With r2SCAN+rVV10, we obtain for Bi substituting for Te (site 2 of 2) in RbTe in P-62m (1 in 18) a net spin moment of the cell of 1 μB and a largest spin moment on one atom of 0.389 μB.
Calculations on P substituting for Zn in ZnTe in F-43m (1 in 16) with LDA yield a net spin moment of the cell of 0.926 μB and a largest spin moment on one atom of 0.484 μB.
With r2SCAN, we obtain for the point defect Cu_Mg in magnesium fluorotitanate in Fm-3m, #225 (1 in 8) a net spin moment of the cell of 1 μB and a largest spin moment on one atom of 0.834 μB.
With TM, we obtain for Mn substituting for Fe in Na3FeF6 in P21/c (1 in 4) a net spin moment of the cell of 19 μB and a largest spin moment on one atom of 4.188 μB.
Calculations on the point defect S_Br (next to 1 Li) in Br3LiSn in P-1, #2 (1 in 18) with LDA yield a net spin moment of the cell of 1 μB and a largest spin moment on one atom of 0.287 μB.
Calculations on the point defect Be_Si in reidite (zirconium orthosilicate) in I4_1/a, #88 (1 in 4) with PBEsol yield a net spin moment of the cell of 2 μB and a largest spin moment on one atom of 0.285 μB.
With SOGGA11, we obtain for Cl substituting for S (site 1 of 3) in wurtzite-stannite Cu2ZnGeS4 in Pmn21 (1 in 16) a net spin moment of the cell of 0.926 μB and a largest spin moment on one atom of 0.166 μB.
With PBEsol, we obtain for a neutral Cs interstitial in Cs3PS3 in R3m (56-atom cell) a net spin moment of the cell of 1 μB and a largest spin moment on one atom of 0.198 μB.
Calculations on N substituting for O (site 1 of 8) in MgAl10O16 in R3m (1 in 16) with HLE17 yield a net spin moment of the cell of 0.998 μB and a largest spin moment on one atom of 0.565 μB.
Calculations on the point defect V_Rb^{×} (7-fold site) in glaserite-type LuO8P2Rb3 (42-atom cell) with PBEsol yield a net spin moment of the cell of 1 μB and a largest spin moment on one atom of 0.099 μB.
Calculations on the point defect Bi_Sn (6-fold site) in a sheet of ditin trioxide (1 in 12) with rev-vdW-DF2 yield a net spin moment of the cell of 1 μB and a largest spin moment on one atom of 0.196 μB.
Calculations on the point defect In_Zn in AsFrZn in P6_3/mmc, #194 (1 in 8) with PBEsol (remark: doubtful) yield a net spin moment of the cell of 0.111 μB and a largest spin moment on one atom of 0.010 μB.
With HSE12, we obtain for the point defect V_Bi^{×} in a sheet of Bi2S3Sb2Te3 (20-atom cell) (remark: doubtful) a net spin moment of the cell of 0.486 μB and a largest spin moment on one atom of 0.044 μB.
With r2SCAN, we obtain for the point defect V_Rb^{×} in As2K3Na2Rb in P3m1, #156 (32-atom cell) a net spin moment of the cell of 0.999 μB and a largest spin moment on one atom of 0.112 μB.
Calculations on Ti substituting for Al (site 6 of 6) in Al6As5Sb in P3m1 (1 in 24) with AM05 yield a net spin moment of the cell of 0.994 μB and a largest spin moment on one atom of 0.820 μB.
Calculations on vanadium at the S position in O8RbS2Tl in R32, #155 (1 in 8) with r2SCAN+D3(BJ) yield a net spin moment of the cell of 1 μB and a largest spin moment on one atom of 0.246 μB.
With r2SCAN+rVV10, we obtain for the point defect Ba_Sr in CuO8SrW2 in P-1, #2 (1 in 4) a net spin moment of the cell of 4 μB and a largest spin moment on one atom of 0.683 μB.
Calculations on the point defect Cu_Sn in O7Sn2Sr3 in Cmcm, #63 (1 in 4) with r2SCAN yield a net spin moment of the cell of 1 μB and a largest spin moment on one atom of 0.520 μB.
Calculations on the point defect V_Ga^{×} in monocalcium gallate in Fd-3m, #227 (28-atom cell) with LDA yield a net spin moment of the cell of 3 μB and a largest spin moment on one atom of 0.440 μB.
With r2SCAN, we obtain for the point defect Au_Ti in anatase (titania) (1 in 10) a net spin moment of the cell of 1 μB and a largest spin moment on one atom of 0.396 μB.
With B3LYP, we obtain for the point defect V_S^{×} (site 2 of 4) in pseudo-hollandite Cr5S8Tl (28-atom cell) (remark: not the ground state) a net spin moment of the cell of 32 μB and a largest spin moment on one atom of 3.403 μB.
With optB86b-vdW, we obtain for the point defect Bi_S (site 3 of 3) in wurtz-stannite AgCd2GaS4 (1 in 16) a net spin moment of the cell of 0.998 μB.
Calculations on the point defect Sr_K (next to 3 Bi and 6 K) in BiK2Rb in P-6m2, #187 (1 in 12) with PBEsol (remark: doubtful: the moment doesn't fit the electron count, so bands are partly filled on this k-mesh) yield a net spin moment of the cell of 0.501 μB and a largest spin moment on one atom of 0.060 μB.
Calculations on the point defect Sn_Nb in NbO5V in C2/m, #12 (1 in 6) with rVV10 yield a net spin moment of the cell of 1 μB and a largest spin moment on one atom of 0.527 μB.
With r2SCAN+rVV10, we obtain for a neutral Re-on-Se antisite defect in ordered ReSe0.5Te1.5 in P-1, No. 2 (periodic cell with 36 atoms) a net spin moment of the cell of 3 μB and a largest spin moment on one atom of 2.201 μB.
With r2SCAN, we obtain for the point defect V_H^{×} in tetragonal sodium aluminium hydride (60-atom cell) a net spin moment of the cell of 1 μB and a largest spin moment on one atom of 0.057 μB.
With PBEsol+U, we obtain for Bi substituting for Sn in Ag2MnSnS4 in I-4 (1 in 4) (remark: doubtful) a net spin moment of the cell of 0.110 μB and a largest spin moment on one atom of 4.478 μB.
With LDA, we obtain for the point defect Sb_Se in K2PbSSe in P-1, #2 (1 in 6) a net spin moment of the cell of 1 μB and a largest spin moment on one atom of 0.576 μB.
With LDA, we obtain for the point defect Sb_S (site 2 of 3) in CaPS3 in P2_1/c, #14 (1 in 24) a net spin moment of the cell of 1 μB.
Calculations on the point defect Bi_Si in thortveitite (scandium pyrosilicate) in C2/m, #12 (1 in 8) with PBEsol yield a net spin moment of the cell of 1 μB and a largest spin moment on one atom of 0.309 μB.
With optPBE-vdW, we obtain for the point defect Ge_Bi in a sheet of BiFSe2Sr (1 in 4) (remark: doubtful) a net spin moment of the cell of 0.122 μB and a largest spin moment on one atom of 0.026 μB.
Calculations on the point defect Na_Li (site 2 of 2) in CoLi2S4Sn in Pc, #7 (1 in 8) with r2SCAN+rVV10 yield a net spin moment of the cell of 12 μB and a largest spin moment on one atom of 2.413 μB.